At the r²SCAN+rVV10 level, a neutral P atom on C's site in clean diamond(001)-2×1 (1.01 nm² cell) (remark: a carrier lies partly on the slab's underside; the reference's carrier lies at the surface, so it depends on that one's depth) shows a mean length of the P atom's bonds to the host (in the third atomic layer (between the dimer rows)) of 1.73 Å, a mean length of the P atom's bonds to the host (in the fourth atomic layer (between the dimer rows)) of 1.73 Å and a mean length of the P atom's bonds to the host (in the sixth atomic layer) of 1.69 Å.